Computed values

When host Si-O bond close to the interface of an amorphous SiO2 film on amorphous InGaZnO4 (0.4 Å into the amorphous InGaZnO4 from interface 1, total charge 0, reaction: among the atoms of Si-O + a free H atom, a step that breaks In-O, In-O and Zn-O and forms In-O, Zn-O, Zn-O and O-H) is calculated with LC-ωPBE (remark: one path at one site in one model; a more direct path may be much lower; not checked against measurements), the energy of the transition state relative to the neutral site alone and a free H atom is 0.80 eV.